## Ir₂CoNi (C2/m, #12)
DFT (r2SCAN) results
shortest Ir–neighbor distance in the first coordination shell: 2.584 angstrom
maximum first-shell bond length around iridium: 2.668 angstrom